DFT results

Calculations on As2Sb2TeSe2 (space group Pm) with LDA (remark: doubtful: it includes the strain energy of another functional's geometry) yield an As2Sb2Te3–As2Sb2Se3 mixing energy (R-3m endmembers as reference) of 16.62 meV atom⁻¹.